First-principles data

r²SCAN gives Hf3Ru2Zn (space group P4/mmm) a L* of 78, a CIE 1976 a* coordinate of 1, a CIELAB yellow-blue coordinate b* of 4 and a CIELAB chroma of 4.
r²SCAN predicts that Sc2GaSi (space group Amm2) has a L* of 73, a CIE 1976 a* coordinate of -5, a CIELAB yellow-blue coordinate b* of 2 and a CIELAB chroma of 5.
r²SCAN gives Ta4AlGeC2 (space group P-6m2) a L* of 75, a CIE 1976 a* coordinate of 7, a CIELAB yellow-blue coordinate b* of 4 and a CIELAB chroma of 8.
r²SCAN predicts that Pd2CuAu (space group P4/mmm) has a L* of 82, a CIE 1976 a* coordinate of 1, a CIELAB yellow-blue coordinate b* of 5 and a CIELAB chroma of 5.